## the gas-phase dissociation Sn(NEtMe)3⁻ → Sn(NEtMe)2 + NEtMe⁻
ωB97M-V//ωB97X-D3(BJ) results
remark: not checked against measurements
fragmentation energy at 0 K: 2.53 eV

## Co (P63/mmc), randomly placed interstitial H atoms, 6.2 per 100 lattice sites, begun with parallel moments
GGA-PBEsol results
electronic density of states at the Fermi energy, N(EF): 0.80 states/(eV atom)

## amorphous In-Ga-Zn oxide (In:Ga:Zn = 4:2:3), O atom (bonded to 1 In, 1 Ga and 1 Zn at 1.83 to 2.19 Å), defect-free, quenched sample 5
LAK on r2SCAN geometries results
remark: such values missed their lab check; a learned potential made the glass
C_Q(¹⁷O): 4.31 MHz

## bcc Mo(110)/Ta-terminated rocksalt TaN(111)/bcc Mo(110) heterostructure with a TaN thickness of 7 atomic planes, layers named in order from the bottom, domain matching 6:5:6 in surface cells, strain within 0.9%, close-packed rows offset in azimuth by 19° then 19° relative to the preceding layer
GGA-PBEsol results
remark: the same calculation in r2SCAN missed its lab check; an idealized interface
work of adhesion Wad of the interface between TaN and the top Mo layer: 5.42 J m⁻²

## aqueous conversion of [MoO3(C2O4)]²⁻ (distorted trigonal bipyramidal, singlet, ligand bound by 2 carboxyl O) to [MoO2(C2O4)(OH)2]²⁻ (octahedral, singlet, ligand bound by 2 carboxyl O), balanced by liquid water; ligand, in any protonation state: oxalate
r2SCAN-D4/SMD//B3LYP-D4 with no outer waters results
remark: not checked against measurements
standard free energy change ΔG° at 25 °C: 12.8 kJ/mol

## Si, interstitial N atom complexed with an interstitial O atom, charge-state-specific ground-state geometry
r²SCAN results
charge-state transition level (-/+) referenced to the VBM: 0.75 eV
pressure dependence of the (+1/-1) level above EV, d(ET − EV)/dP: -5 meV/GPa
rate of change with pressure of EC − ET for the (+1/-1) level: -13 meV/GPa

## N_O in a-InGaZnO₄, O site with Ga–O = 1.89 Å, Zn–O = 1.95 Å and In–O = 2.12 Å before defect formation
r²SCAN results
remark: a learned potential made the glass; not checked against measurements, and a related check on crystals missed; one site in one model
O-vacancy filling reaction energy vs. ½N₂ (q_empty = 0, q_filled = -1, EF at CBM, favorable below zero): -0.07 eV
O-vacancy filling reaction energy vs. ½N₂ (q_empty = +2, q_filled = -1, EF at CBM, favorable below zero): 0.27 eV

## isolated neutral S–Zr atom pair, head-on approach along the lowest potential curve found, at the stated c.m. energy
scalar-relativistic r2SCAN results
remark: not checked against measurements; r2SCAN's free Zr atom has a configuration that isn't the lowest in CCSD(T)
distance of closest approach r0 at E = 1 eV: 1.668 Å
distance of closest approach r0 at E = 3 eV: 1.619 Å
distance of closest approach r0 at E = 10 eV: 1.496 Å
distance of closest approach r0 at E = 30 eV: 1.301 Å
distance of closest approach r0 at E = 100 eV: 1.034 Å

## unsupported r-HfO₂(111) film (R3, 2 cation layers), hkl for a 5.1 × 5.1 × 5.1 Å cell, adsorbate-free, P+ and P− faces assigned as cut
PBEsol on r2SCAN+rVV10 geometries results
remark: not checked against measurements
energy of the parent bulk crystal relative to the bulk monoclinic (P21/c) phase: 192.5 meV per cation

## clean Co(0001) surface versus an a-SiO₂ surface with 4.1 OH groups per nm², initial uptake of MoOCl4 with no inhibitor, p_precursor = 10 Pa
transition-state theory on r2SCAN+rVV10 (no better than guessing on published processes) results
remark: this method missed its lab check on sticking probabilities; first steps on ideal surfaces, not a film's selectivity; one patch of a glass that a learned potential made; the slab has a lower form; this approach missed its lab check on selectivity; uptake on Co(0001) may be too high
log10 of the Co(0001)/SiO₂ uptake rate ratio at 250 °C: 1.2
log10 of the Co(0001)/SiO₂ uptake rate ratio at 400 °C: 1.8
log10 of the Co(0001)/SiO₂ uptake rate ratio at 550 °C: 2.3

## 4H-SiC (P6₃mc, #186), O at the C position complexed with an interstitial O atom, 4H polytype, charge +1, spin 1/2, on the hexagonal site of C, about Cs symmetry, nucleus: Si with 4 C at 1.86 to 1.89 Å, 2.97 Å from the atom with the most spin, mean of 2 alike
PBEsol on HSE06 geometries results
remark: this charge is never the stable one
Voronoi spin population of the atom: 0.018 electrons

## the reaction WO(OH)Cl2* → WO2Cl2* + H* on W(110)
harmonic transition-state theory on rev-vdW-DF2 results
remark: this method missed its lab check on barriers; a pose with a barely broken bond is lower
lg(k_rev/s⁻¹) at 300 °C, site-normalised, unit coverages: 2.2

## α-quartz SiO₂, S at the O position
DD-RSH-CAM results
remark: the carriers may be the host's own; the host's gap may be too wide
charge-state transition level (2-/0) referenced to the VBM: 10.06 eV
charge-state transition level (2-/0) under the CBM: 0.86 eV

## clean Ge(001)-2×1, strained by +1.5% in its plane, reaction SiH2Cl2(g) → SiHCl2* + H* (dissociative adsorption) at the two atoms of one dimer (bare Ge and bare Ge), 2.64 nm² cell
RPBE//r2SCAN+rVV10 results
remark: r2SCAN+rVV10 missed its lab check on barriers
Ea (relative to the adsorbed state): 0.29 eV
ETS − E(separated reactants): 0.68 eV
backward reaction barrier: 1.52 eV
energetic span of the reaction path (largest rise from any state to a later one): 0.68 eV

## the gas-phase dissociative electron attachment e⁻ + InHEt → InEt⁻ + H
CCSD(T)//ωB97X-D3(BJ) results
remark: not checked against measurements
minimum energy thermochemically required for the reaction at 0 K: 1.17 eV

## gaseous SiMeI⁺, doublet, cation of: iodo(methyl)silicon
ωB97X-D3(BJ) results
zero-point vibrational energy: 1.006 eV
lowest harmonic vibrational frequency: 65 cm-1
highest harmonic frequency ω_max: 3180 cm-1

## a-Al₂O₃ (7.2 OH/nm²), MoCl5 adsorbed on a full inhibitor layer of 1,3-diisopropylimidazol-2-ylidene (bound by IiPr → IiPr*; 0.9 per nm²), 1.11 nm² surface unit cell, gas-phase pressure of 10 Pa
transition-state theory on optB88-vdW//r2SCAN+rVV10 results
remark: not checked against measurements; one patch of a glass that a learned potential made; the slab has a lower form; with estimated vibrations
log₁₀ of the equilibrium fractional surface coverage of the undissociated molecule at 400 °C, reactions excluded: -0.1

## isolated neutral Si–Mo atom pair, lowest-lying electronic state obtained
scalar-relativistic r2SCAN results
energy of the HOMO with the atoms 0.2 Å apart: -3.38 eV
energy of the HOMO with the atoms 0.25 Å apart: -3.34 eV
energy of the HOMO with the atoms 0.3 Å apart: -3.28 eV
energy of the HOMO with the atoms 0.35 Å apart: -3.21 eV
energy of the HOMO with the atoms 0.4 Å apart: -3.43 eV
energy of the HOMO with the atoms 0.45 Å apart: -4.88 eV

## CF2 adsorbed on Si0.5Ge0.5(100)-(2×1), with one H on each dimer atom, coverage 0.82 per nm², intact
RPBE-D3//r2SCAN+rVV10 results
remark: not checked against measurements; one random arrangement of the alloy; at best metastable, as a reacted form is lower in r2SCAN+rVV10
electronic adsorption energy ΔE_ads, exothermic negative: -0.11 eV

## clean Rh(111) surface, surface Rh atom (bonded to H and 9 Rh, and to S of the adsorbate; 0.1 Å above the adsorbate-free surface's top heavy atom; one of 2 alike) beside reacted H2S (split into S (on Rh) and 2 × H (on Rh)), coverage 1.01 × 10¹⁴ cm⁻²
r2SCAN ΔSCF on r2SCAN+rVV10 geometries results
remark: other products may be lower
Fermi-referenced Rh 3d5/2 XPS binding energy calibrated to a single measured peak: 307.14 eV
Rh 3d5/2 core-level shift with respect to the substrate line: -0.08 eV
initial-state contribution to the Rh 3d5/2 core-level shift relative to the substrate peak: -0.25 eV
core-hole screening contribution to the Rh 3d5/2 BE shift relative to the substrate signal: 0.17 eV

## interstitial C at the asymmetric 35.4° grain boundary (1 -4 1)/(-11 -4 5) (Σ27) in bcc Mo, site ranked 1 of 67 from the most stable by a learned potential, 0.79 solute atoms per nm²
r²SCAN results
remark: not checked against measurements; the solute changed the boundary's structure
ΔE_seg (reference: solute at its most stable site in bulk Mo, negative = favourable): -2.49 eV

## bare NiSi(010), in the setting Pnma, whose b is the shortest axis versus amorphous SiO2 with 4.1 OH per nm², initial uptake of HfCl4 after the inhibitor aniline (100 Pa; a layer with a one-molecule gap in each cell wherever it stays), p_precursor = 10 Pa
transition-state theory on r2SCAN+rVV10 (no better than guessing on published processes) results
remark: this method missed its lab check on sticking probabilities; first steps on ideal surfaces, not a film's selectivity; one patch of a glass that a learned potential made; the limits are for a further step that takes 1 s or no time; the slab has a lower form; this approach missed its lab check on selectivity; uptake on NiSi(010) may be too low
lower bound of log10 of the NiSi(010)-to-SiO₂ uptake-rate ratio at 150 °C: -4.0
lower bound of log10 of the NiSi(010)-to-SiO₂ uptake-rate ratio at 250 °C: -6.5
lower bound of log10 of the NiSi(010)-to-SiO₂ uptake-rate ratio at 350 °C: -8.1
upper limit of log10 of the uptake rate on NiSi(010) over that on SiO₂ at 150 °C: 0.0
upper limit of log10 of the uptake rate on NiSi(010) over that on SiO₂ at 250 °C: 0.0
upper limit of log10 of the uptake rate on NiSi(010) over that on SiO₂ at 350 °C: 0.0

## BPSG dielectric containing three boron and two phosphorus atoms per 14 silicon atoms (represented by Si₂₈B₆P₄O₇₅), reaction Si-O + H2 → Si-H + H-O of one molecule with one Si-O bond, attack on the Si of one SiO4 unit, at a 1.62 Å bond selected for a low-lying product, leaving O attached to 1 B and 1 Si at an angle of 121°
r2SCAN on r2SCAN+rVV10 geometries results
remark: not checked against measurements; the glass is a bond-switching model; other bonds change too; includes a lasting rearrangement of the glass
pre-reaction complex (PRC) formation energy from the free gas molecule and the empty glass host: 0.17 eV

## amorphous Al₂O₃ sandwiched between Mo(110) electrodes with 6.2 additional O atoms/nm², O atom (bonded to 1 Si at 1.64 Å and 2 Al at 1.82 to 1.95 Å; bonded to the added Si; 3.9 Å into the amorphous Al2O3 from the electrode's outer plane) at Si on Al's site (2.9 Å into the amorphous Al2O3 from the electrode's outer plane) in a stack
LAK ΔSCF on r2SCAN geometries results
remark: atoms' shifts narrowly missed their lab check; one small model of the interface; the stack has a lower, rebuilt form; includes a wider rearrangement of the stack; the shift's zero is unsure by a few tenths of an eV
EB(O 1s) − ⟨EB⟩(O 1s in defect-free amorphous Al₂O₃, 3–5.5 Å from the metal): 1.75 eV